Simulation summary

compound & case & functional & remark & result \\
\hline
amorphous indium gallium zinc oxide with an atomic ratio of In:Ga:Zn = 2:2:1 & O atom (bonded to 2 Ga and 2 Zn; 3.89 Å from the defect) at interstitial H (charge +1; as a hydroxyl; nearest metals Ga at 2.3 Å, Ga at 2.5 Å, Zn at 2.6 Å, In at 2.7 Å and Zn at 3.2 Å) & HSE06 on r2SCAN geometries & such values missed their lab check; a learned potential made the glass & electric quadrupole coupling constant C_Q of the O-17 nucleus -3.31 MHz \\
amorphous In-Ga-Zn oxide (In:Ga:Zn = 4:1:1) & O atom (bonded to 3 In; 2.68 Å from the defect) at an O vacancy (charge 0; the missing O was bonded to 3 In; nearest metals In at 1.5 Å, In at 1.9 Å, In at 2.9 Å, In at 3.5 Å and In at 3.7 Å) & HSE06 on r2SCAN geometries & such values missed their lab check; a learned potential made the glass; the structure isn't a minimum in HSE06 & electric quadrupole coupling constant C_Q of the O-17 nucleus 4.85 MHz \\
amorphous InGaZnO4 generated with a cooling rate of 270 K/ps & O atom (bonded to 1 Ga and 2 Zn; 2.77 Å from the defect) at an O vacancy (charge +2; the missing O was bonded to 1 In, 1 Ga and 1 Zn; nearest metals Zn at 2.0 Å, In at 2.3 Å, Ga at 2.5 Å, Zn at 3.1 Å and In at 3.3 Å) & r²SCAN & such values missed their lab check; a learned potential made the glass & electric quadrupole coupling constant C_Q of the O-17 nucleus 4.66 MHz; asymmetry parameter η of the electric field gradient tensor 0.63 \\
amorphous indium gallium oxide with an atomic In:Ga ratio of 1:1 & O atom (bonded to 3 In and 1 Ga; 2.95 Å from the defect) at interstitial H (charge -1; as H on metal; nearest metals Ga at 1.7 Å, In at 2.0 Å, Ga at 2.7 Å, In at 3.3 Å and In at 3.3 Å) & r²SCAN & such values missed their lab check; a learned potential made the glass; usually not the lowest form at this charge & electric quadrupole coupling constant C_Q of the O-17 nucleus 1.87 MHz; asymmetry parameter η of the electric field gradient tensor 0.49 \\
amorphous In-Ga-Zn oxide (In:Ga:Zn = 4:2:3) & O atom (bonded to 1 In, 1 Ga and 2 Zn; 3.84 Å from the defect) at interstitial H (charge +1; as a hydroxyl; nearest metals Zn at 2.5 Å, In at 2.6 Å, Ga at 2.6 Å, In at 3.3 Å and Ga at 3.4 Å) & LAK on r2SCAN geometries & such values missed their lab check; a learned potential made the glass; includes a lasting rearrangement of the glass & electric quadrupole coupling constant C_Q of the O-17 nucleus 1.27 MHz \\
amorphous indium gallium zinc oxide with an atomic ratio of In:Ga:Zn = 1:1:2 & O atom (bonded to 4 Zn; 3.38 Å from the defect) at an O vacancy holding two H (charge +2; as one H on metal and a hydroxyl; the missing O was bonded to 2 In and 2 Zn; nearest metals Zn at 1.8 Å, In at 2.1 Å, In at 2.4 Å, Zn at 3.0 Å and Ga at 3.4 Å) & HSE06 on r2SCAN geometries & such values missed their lab check; a learned potential made the glass & electric quadrupole coupling constant C_Q of the O-17 nucleus 2.11 MHz \\
amorphous indium gallium zinc oxide with an atomic ratio of In:Ga:Zn = 5:1:6 & O atom (bonded to 2 In and 2 Zn; 3.14 Å from the defect) at an O vacancy (charge +2; the missing O was bonded to 2 In and 2 Zn; nearest metals Zn at 2.0 Å, Zn at 2.4 Å, In at 2.4 Å, In at 2.7 Å and Zn at 3.0 Å) & LAK on r2SCAN geometries & such values missed their lab check; a learned potential made the glass & electric quadrupole coupling constant C_Q of the O-17 nucleus -3.43 MHz \\
amorphous In-Ga-Zn oxide (In:Ga:Zn = 1:3:2) & O atom (bonded to 2 Ga and 1 Zn at 1.83 to 2.04 Å), defect-free, quenched sample 3 & r2SCAN with semicore states & such values missed their lab check; a learned potential made the glass; the sign means little, as η is near 1 & electric quadrupole coupling constant C_Q of the O-17 nucleus -4.64 MHz \\
amorphous indium gallium zinc oxide with an atomic ratio of In:Ga:Zn = 2:1:2 & O atom (bonded to 2 In and 1 Zn; 3.10 Å from the defect) at interstitial H (charge -1; as a hydroxyl; nearest metals Zn at 2.3 Å, In at 2.5 Å, Zn at 2.5 Å, In at 2.6 Å and Ga at 2.7 Å) & LAK on r2SCAN geometries & such values missed their lab check; a learned potential made the glass; it may ionize in a larger cell; metals trap two of the electrons, and in HSE06 such forms are almost never as stable as charge +1; includes a lasting rearrangement of the glass & electric quadrupole coupling constant C_Q of the O-17 nucleus 3.84 MHz \\
amorphous Ga2O3 & O atom (bonded to 3 Ga; 2.92 Å from the defect) at an O vacancy holding one H (charge -1; as H on metal; the missing O was bonded to 3 Ga; nearest metals Ga at 1.3 Å, Ga at 1.6 Å, Ga at 2.6 Å, Ga at 3.5 Å and Ga at 3.5 Å) & HSE06 on r2SCAN geometries & such values missed their lab check; a learned potential made the glass; metals trap two of the electrons, and in HSE06 such forms are almost never as stable as charge +1 & electric quadrupole coupling constant C_Q of the O-17 nucleus 6.69 MHz \\
amorphous indium gallium zinc oxide with an atomic ratio of In:Ga:Zn = 1:3:6 & O atom (bonded to 2 In and 2 Zn at 2.01 to 2.23 Å), melt-quench model no. 1, without defects & HSE06 on r2SCAN geometries & such values missed their lab check; a learned potential made the glass & electric quadrupole coupling constant C_Q of the O-17 nucleus 3.44 MHz \\
amorphous indium gallium zinc oxide with an atomic ratio of In:Ga:Zn = 2:1:1 & O atom (bonded to 4 In at 2.12 to 2.47 Å), melt-quench model no. 3, without defects & HSE06 on r2SCAN geometries & such values missed their lab check; a learned potential made the glass & electric quadrupole coupling constant C_Q of the O-17 nucleus 3.24 MHz \\